DFT results

Task: estimate the DFT-PBEsol result for Fe2Co3Ni3B4 (Amm2).
Answer: mean distance from Fe to its 15 nearest neighbours 2.445 Å